Simulation summary

Pd7Ga3 in C2/m, no. 12 (r2SCAN-relaxed structure, b < c < a) was studied in LAK, where its mean Fermi velocity equals 6.14 ×10⁵ m/s.
Within HSE06 hybrid DFT, a vacant O site in baddeleyite-type HfO2 (at the O site with 4 Hf neighbors (average distance 2.20 Å), spin moment 0 μB in the 0 charge state and 1 μB in the -1 charge state) (remark: the host also self-traps holes; such values missed their lab check) is found to have an emission width at 0 K (hole capture at charge -1) of 0.47 eV.
Within transition-state theory on optB88-vdW//r²SCAN+rVV10, the reaction O-H* + RuO4 → O-RuO3(OH)* at a full inhibitor layer of CF3COOH (bound by CF3COOH + OH* → C2O2F3* + H2O; 3.4 per nm²) on amorphous SiO2 with 4.1 OH per 100 Å² of surface (in-plane cell area 1.45 nm², pressure of the gas 10 Pa) (remark: not checked against measurements; one patch of a glass that a learned potential made; the product can fall back, so it assumes a further step that takes 1 s; the slab has a lower form; with estimated vibrations) is found to have a log10 of the net rate per site in s⁻¹, ignoring competing reactions (150 °C) of -28.1, a log10 of the net rate per site in s⁻¹, ignoring competing reactions (250 °C) of -25.0 and a log10 of the net rate per site in s⁻¹, ignoring competing reactions (350 °C) of -22.9.
Within DFT (PBEsol), a 6-atom Al cluster on bare β-Mo2N(001) (unreacted with the surface) (remark: the same calculation in r2SCAN+rVV10 missed its lab check) is found to have an energy of the heaped or upright form less the flat-lying form of 0.91 eV.